Simulation summary

Compound, System, Theory, Remark, Result
a-In–Ga–Zn–O with cation ratio In:Ga:Zn = 1:4:1, "O atom (neighbours Ga at 1.92 Å (which has 4 O), In at 2.15 Å (5 O), Ga at 2.18 Å (5 O), In at 2.19 Å (5 O); 2.5 Å from the defect) at an O vacancy (charge +2; the missing O was bonded to 1 In and 2 Ga; nearest metals In at 2.2 Å, Ga at 2.7 Å, Ga at 2.8 Å, In at 3.3 Å and Ga at 3.5 Å), broadening of 1 eV, energy axis shifted so the ZnO peak matches experiment", r²SCAN with half a core hole, not checked against measurements; a learned potential made the glass, peak cross-section of the O K-edge absorption (1st of 3 peaks) 1.06 Mb; peak cross-section of the O K-edge absorption (2nd of 3 peaks) 0.93 Mb; peak cross-section of the O K-edge absorption (3rd of 3 peaks) 0.48 Mb
reaction CH4* → CH3* + H* on Si-terminated tetragonal MoSi2(112) precovered with 6.5 CH3 per nm², 1.24 nm² surface supercell, r²SCAN+rVV10//rev-vdW-DF2, the same calculation in rev-vdW-DF2 missed its lab check on clean surfaces' barriers; the layer has a lower arrangement that the search missed; the surface itself rearranges; may include a further rebuilding of the surface, "energy of the transition state relative to the gas-phase reactant 1.98 eV; energy of the transition state less that on the clean surface, both relative to the gas 0.71 eV"
AlN, "hafnium–zirconium complex (HfAl–ZrAl), charge -1, spin 1/2, about Cs symmetry, nucleus: Hf with 5 N at 2.08 to 2.86 Å, part of the defect, 2.78 Å from the atom with the most spin", PBEsol on HSE06 geometries, hardly checked against measurements for such a metal; the isotropic part lacks core polarization, isotropic ¹⁷⁷Hf hyperfine coupling a 22.8 MHz; axial ¹⁷⁷Hf hyperfine coupling b (A∥ = a + 2b) 13.7 MHz
wurtzite CdS (P63mc) with In on 2.78% of the Cd sites (5.5×10²⁰ cm⁻³), "periodic array of neutral dopants, at the undoped r2SCAN+rVV10 lattice, no spin-orbit coupling", TASK on r²SCAN geometries, not checked against measurements, Fermi level above the conduction band edge 0.718 eV